DFT results

According to r²SCAN+rVV10, Ti₂N(110) with a NbSb₂(20-1) overlayer has a work of separation of 3.22 J m-2, a minimum interfacial distance of 2.60 Å and a work function difference (NbSb₂ minus Ti₂N) of 1.38 eV. At the r²SCAN+rVV10 level, Cr₃Si(100) with a Ti₄O₅(001) overlayer shows a work of separation of 3.71 J m-2, a minimum interfacial distance of 1.97 Å and a work function difference (Ti₄O₅ minus Cr₃Si) of -1.82 eV. At the r²SCAN+rVV10 level, KCuO₂(010) with a MgO(100) overlayer shows a work of separation of 0.188 J m-2, a minimum interfacial distance of 2.74 Å and an interfacial dipole of 0.866 eV. According to r²SCAN+rVV10, MgSiAs₂(001) with a Cu(100) overlayer (remark: this method failed a lab check: work of separation) has a work of separation of 2.12 J m-2. At the r²SCAN+rVV10 level, Fm-3m Pt(110) on Cmcm ScGe2(010), fit 2 shows a work of separation of 4.86 J m-2, a minimum interfacial distance of 2.44 Å and a work function difference (Pt minus ScGe₂) of 2.57 eV. At the r²SCAN+rVV10 level, SrN₂O₆(111) with an ε-GaSe(0001) overlayer shows a work of separation of 0.168 J m-2, a minimum interfacial distance of 3.20 Å and an interfacial dipole of -0.0694 eV. According to r²SCAN+rVV10, Amm2 BaTiO3(010) on P-3m1 BaMg2As2(0001) has a work of separation of 0.958 J m-2, a minimum interfacial distance of 1.95 Å and an interfacial dipole of -0.423 eV. At the r²SCAN+rVV10 level, Ba₂ZnAs₂(110) with a SrCN₂(11-20) overlayer, fit 2 shows a work of separation of 0.854 J m-2, a minimum interfacial distance of 2.72 Å and an interfacial dipole of -0.106 eV. At the r²SCAN+rVV10 level, Y₂SiO₅(20-1) with a cubic ZnS(110) overlayer shows a work of separation of 0.658 J m-2, a minimum interfacial distance of 1.94 Å and an interfacial dipole of 1.09 eV. At the r²SCAN+rVV10 level, tetragonal BaTiO₃(100) with a PdS(001) overlayer shows a work of separation of 0.942 J m-2, a minimum interfacial distance of 2.00 Å and an interfacial dipole of 2.69 eV. At the r²SCAN+rVV10 level, F-43m CdS(100) on I4/mmm Ba4Sb2O(001) shows a work of separation of 0.961 J m-2, a minimum interfacial distance of 2.71 Å and an interfacial dipole of 0.660 eV. According to r²SCAN+rVV10, BaMg₂As₂(0001) with a Rh(111) overlayer (remark: this method failed a lab check: work of separation) has a work of separation of 2.06 J m-2. According to r²SCAN+rVV10, Fm-3m ZrN(100) on Pm-3m ScPt(110) has a work of separation of 2.41 J m-2, a minimum interfacial distance of 2.46 Å and a work function difference (ZrN minus ScPt) of -1.52 eV. At the r²SCAN+rVV10 level, rhombohedral MoS₂(0001) with a RbH(100) overlayer shows a work of separation of 0.265 J m-2, a minimum interfacial distance of 3.45 Å and an interfacial dipole of -1.05 eV. According to r²SCAN+rVV10, TeO₂(101) with a VN(100) overlayer (remark: this method failed a lab check: work of separation) has a work of separation of 0.910 J m-2. At the r²SCAN+rVV10 level, TiS₂(0001) with a Ti₉Se₂(010) overlayer (remark: this method failed a lab check: work of separation) shows a work of separation of 1.95 J m-2. According to r²SCAN+rVV10, TlBiS₂(0001) with a Mg₂NF(101) overlayer has a work of separation of 0.254 J m-2, a minimum interfacial distance of 2.81 Å and an interfacial dipole of -0.421 eV. According to r²SCAN+rVV10, P6/mmm MgB2(0001) on P21/m Bi2In4S9(001) (remark: this method failed a lab check: work of separation) has a work of separation of 1.97 J m-2. At the r²SCAN+rVV10 level, P63/mmc GaS(0001) on P63/mmc MoTe2(0001) shows a work of separation of 0.293 J m-2, a minimum interfacial distance of 3.92 Å and an interfacial dipole of -0.0713 eV. According to r²SCAN+rVV10, SnO₂(100) with a BaSnO₃(110) overlayer has a work of separation of 2.26 J m-2, a minimum interfacial distance of 2.03 Å and an interfacial dipole of -1.43 eV. According to r²SCAN+rVV10, trigonal SiO₂(01-11) with a Ca₄Sb₂O(001) overlayer has a work of separation of 0.764 J m-2, a minimum interfacial distance of 2.10 Å and an interfacial dipole of -0.366 eV. According to r²SCAN+rVV10, F-43m GaN(110) on Cmcm Sr2Ta2O7(010) has a work of separation of 0.812 J m-2, a minimum interfacial distance of 2.00 Å and an interfacial dipole of 0.631 eV. According to r²SCAN+rVV10, Y₃Al₅O₁₂(100) with a ThTe(100) overlayer (remark: this method failed a lab check: work of separation) has a work of separation of 2.30 J m-2. At the r²SCAN+rVV10 level, I4/mmm CaO2(001) on I41/a HfGeO4(112), fit 2 shows a work of separation of 1.25 J m-2, a minimum interfacial distance of 1.91 Å and an interfacial dipole of -2.17 eV.